First-principles data

r2SCAN+rVV10 run on H-saturated Si(100)-2×1 (two H per dimer, one on each Si), band of the Si-H stretch of SiH bonded to three Si (5 modes per cell) at the reacting site before the step Si-H* + MoCl5 → Si-MoCl4* + HCl, simulation cell of 1.2 nm² finished: mean internuclear distance r of the bonds taking part in the stretch = 1.493 Å, bond-projected interatomic force constant in Cartesian coordinates = 16.1 eV/Å²
DFT (PBEsol) run on SiO2(101) (α-cristobalite, 4.9 single silanols/nm²), band of the Si-O stretch of OH bonded to Hf and Si (mixed with the motion of the slab's own bonds; one mode per cell) at the reacting site before the step O-HfCl3* + NH3 → O-HfCl2(NH2)* + HCl (earlier: HfCl4 binds at O-H and loses Cl as HCl), simulation cell of 1.6 nm² finished: mean internuclear distance r of the bonds taking part in the stretch = 1.685 Å
r2SCAN+rVV10 run on a-Si3N4 surface model with NH2 and NH terminations (areal densities of 4.3 and 4.3 nm⁻², respectively), band of the N-H stretch of weakly hydrogen-bonded NH bonded to two Si (one mode per cell), simulation cell of 1.2 nm² (remark: one small patch, and a learned potential made the glass) finished: mean internuclear distance r of the bonds taking part in the stretch = 1.015 Å, bond-projected interatomic force constant in Cartesian coordinates = 40.4 eV/Å², relative weight of the specified vibration in the band = 80 %, H-bond contact distance between H and N = 2.26 Å